Relaxed structures from a DFT study of B on Be's site next to B on Be's site in BeO (P63mc)

They can include metastable forms, forms that only their symmetry keeps from distorting, and reference structures, such as a clean host or a free molecule. Many lattices were held, and may come from another functional. Learned potentials proposed many of the starting structures, and made any amorphous part.

A supercell with the defect (2 B, 110 Be and 112 O atoms), relaxed in r2SCAN:
224
Lattice="-1.3454 -11.6513 4.3706 -9.4176 -6.9908 -4.3706 9.4176 2.3303 -8.7411" pbc="T T T"
O 0.005 -7.772 -11.479
O -1.341 -5.438 -11.469
O 1.35 -5.435 -11.474
O 2.695 -3.105 -11.468
Be 0.006 -6.214 -10.941
Be 1.346 -3.877 -10.939
O -1.366 -13.202 -9.272
O -0.007 -10.87 -9.269
O -1.33 -8.536 -9.266
O 1.34 -8.539 -9.277
O -2.686 -6.217 -9.28
O 0.001 -6.203 -9.292
O 2.692 -6.214 -9.294
O 1.344 -3.866 -9.302
O 4.039 -3.89 -9.28
O 5.39 -1.57 -9.277
Be -1.352 -5.417 -8.766
Be 1.355 -5.411 -8.771
Be -1.351 -14.758 -8.745
Be -0.013 -12.426 -8.739
Be -1.343 -10.083 -8.723
Be 1.337 -10.093 -8.74
Be -2.671 -7.765 -8.727
Be 2.681 -7.759 -8.745
Be 0.01 -7.743 -8.737
Be -4.022 -5.433 -8.73
Be 4.025 -5.438 -8.737
Be 2.693 -3.107 -8.745
Be 5.383 -3.118 -8.737
Be 4.051 -0.809 -8.736
Be 6.735 -0.789 -8.744
Be 8.079 1.548 -8.747
O 1.372 -5.389 -7.159
O -1.348 -14.751 -7.102
O -2.702 -12.412 -7.089
O -0.007 -12.423 -7.091
O 2.686 -12.428 -7.092
O -4.033 -10.093 -7.085
O -1.326 -10.058 -7.055
O 1.342 -10.094 -7.081
O 4.027 -10.096 -7.087
O -5.358 -7.768 -7.074
O -2.65 -7.756 -7.06
O 2.676 -7.774 -7.079
O 5.369 -7.768 -7.085
O 0.037 -7.708 -7.066
O -4.033 -5.429 -7.084
O -1.374 -5.39 -7.141
O 4.011 -5.448 -7.074
O 6.714 -5.442 -7.079
O -0.022 -3.084 -7.119
O 2.714 -3.088 -7.117
O 5.387 -3.118 -7.086
O 8.073 -3.112 -7.09
O 4.06 -0.792 -7.088
O 6.739 -0.787 -7.092
Be -2.688 -15.53 -6.567
Be -4.05 -13.197 -6.565
Be -1.354 -13.199 -6.56
Be 1.343 -13.205 -6.558
Be -5.391 -10.87 -6.566
Be 2.693 -10.883 -6.554
Be 1.338 -8.549 -6.565
Be 4.029 -8.546 -6.556
Be -2.675 -6.187 -6.558
Be 2.632 -6.203 -6.57
Be 0.007 -6.072 -6.621
Be 4.022 -3.882 -6.556
Be -1.36 -3.837 -6.566
Be 8.083 -1.555 -6.556
Be 6.74 0.764 -6.557
Be -2.682 -10.85 -6.549
Be 0.001 -10.877 -6.544
Be -4.005 -8.535 -6.543
Be -1.271 -8.479 -6.515
Be -5.371 -6.215 -6.547
Be 5.356 -6.215 -6.546
Be 6.725 -3.887 -6.546
Be 1.348 -3.834 -6.52
Be 2.703 -1.558 -6.544
Be 5.395 -1.567 -6.547
O 0.014 -5.681 -5.097
O 1.365 -3.626 -4.974
O -5.374 -15.532 -4.901
O -2.697 -15.52 -4.928
O -6.738 -13.21 -4.926
O -4.041 -13.184 -4.919
O -1.354 -13.197 -4.915
O 1.349 -13.208 -4.911
O -5.368 -10.864 -4.915
O 0.005 -10.907 -4.889
O 2.71 -10.913 -4.9
O 5.388 -10.884 -4.905
O -2.658 -10.831 -4.9
O 4.029 -8.564 -4.901
O -6.709 -8.547 -4.912
O -3.966 -8.522 -4.894
O 6.718 -8.544 -4.905
O 2.513 -6.295 -4.893
O -5.371 -6.21 -4.902
O -2.663 -6.173 -4.907
O 5.323 -6.213 -4.896
O 4.024 -3.887 -4.908
O 6.728 -3.879 -4.893
O -1.413 -3.764 -4.921
O 5.402 -1.554 -4.893
O 2.733 -1.489 -4.9
O 1.343 -8.701 -4.825
O -1.123 -8.417 -4.809
Be -6.718 -14.758 -4.359
Be -1.351 -14.751 -4.379
Be -4.035 -14.741 -4.377
Be -0.005 -12.456 -4.363
Be -5.386 -12.417 -4.383
Be -2.688 -12.41 -4.374
Be -6.729 -10.106 -4.4
Be -4.016 -10.078 -4.369
Be 4.048 -10.124 -4.363
Be -8.064 -7.772 -4.381
Be -5.353 -7.764 -4.375
Be 5.371 -7.768 -4.369
Be -6.725 -5.438 -4.373
Be -4.029 -5.422 -4.374
Be 3.949 -5.422 -4.367
Be 6.699 -5.432 -4.367
Be -1.354 -5.3 -4.408
Be 0.02 -3.07 -4.421
Be 2.67 -3.07 -4.397
Be 5.374 -3.11 -4.366
Be 1.349 -0.775 -4.374
Be 4.061 -0.766 -4.356
Be 1.363 -10.227 -4.326
Be -1.294 -10.087 -4.342
Be 2.703 -7.844 -4.341
Be -2.606 -7.708 -4.345
B 1.013 -6.255 -4.299
B 0.314 -7.828 -4.15
O 1.274 -5.575 -2.834
O -8.069 -17.095 -2.705
O -6.735 -14.752 -2.718
O -4.059 -14.73 -2.736
O -8.082 -12.429 -2.731
O -5.399 -12.416 -2.732
O -2.707 -12.418 -2.729
O 0.003 -12.441 -2.715
O 1.369 -10.163 -2.684
O -6.735 -10.1 -2.74
O -4.039 -10.091 -2.719
O -1.347 -10.129 -2.706
O 4.05 -10.114 -2.715
O 0.026 -7.932 -2.668
O -5.372 -7.768 -2.728
O -2.667 -7.773 -2.706
O 2.701 -7.823 -2.699
O 5.378 -7.765 -2.724
O -1.34 -5.456 -2.739
O -4.03 -5.439 -2.722
O 3.994 -5.449 -2.731
O -2.701 -3.103 -2.717
O -0.01 -3.114 -2.742
O 2.688 -3.117 -2.73
O 1.35 -0.782 -2.719
Be 1.329 -3.912 -2.296
Be -8.076 -15.538 -2.179
Be -5.385 -15.522 -2.185
Be -9.423 -13.206 -2.18
Be -6.736 -13.198 -2.188
Be -4.053 -13.187 -2.191
Be -1.355 -13.199 -2.181
Be -8.075 -10.873 -2.195
Be -5.392 -10.866 -2.194
Be -2.705 -10.884 -2.179
Be 0.003 -10.909 -2.157
Be 2.721 -10.911 -2.161
Be -1.372 -8.611 -2.151
Be 4.06 -8.566 -2.171
Be -6.724 -8.545 -2.202
Be -4.036 -8.541 -2.183
Be -0.038 -6.258 -2.167
Be 2.672 -6.255 -2.203
Be -5.379 -6.215 -2.189
Be -2.689 -6.214 -2.185
Be -4.036 -3.886 -2.186
Be -1.344 -3.884 -2.203
Be 0.001 -1.563 -2.2
Be 2.698 -1.562 -2.192
Be 1.402 -8.639 -2.108
O 1.345 -3.915 -0.592
O -9.418 -17.866 -0.535
O -8.084 -15.532 -0.533
O -5.4 -15.518 -0.535
O -6.742 -13.195 -0.535
O -4.068 -13.162 -0.539
O -1.373 -13.134 -0.539
O -5.397 -10.859 -0.537
O -2.707 -10.855 -0.53
O 0.001 -10.864 -0.518
O 2.714 -10.866 -0.517
O -1.351 -8.554 -0.517
O 1.357 -8.562 -0.501
O -4.042 -8.538 -0.53
O -2.688 -6.221 -0.533
O -0.008 -6.24 -0.545
O -1.341 -3.897 -0.547
O 0.007 -1.561 -0.545
Be -6.74 -14.753 -0.001
Be -4.068 -14.705 -0.003
Be -5.4 -12.409 -0.001
Be -2.707 -12.407 0
Be -4.048 -10.089 0.003
Be -1.352 -10.107 0.016
Be 1.356 -10.117 0.026
Be -2.699 -7.77 0.012
Be -0.003 -7.786 0.019
Be -1.35 -5.443 0.001
Be 1.341 -5.444 -0.015
Be 0.009 -3.121 -0.028
O -2.698 -12.427 1.654
O -1.35 -10.102 1.661
O -0.008 -7.772 1.659
Be -4.038 -13.205 2.186
Be -2.699 -10.877 2.188
Be -0.001 -10.883 2.19
Be -1.358 -8.549 2.194
